Simulation summary

When NbBiCa2O6 (C2/m) is calculated with hybrid DFT (HSE06), the calculated band gap is 2.93 eV.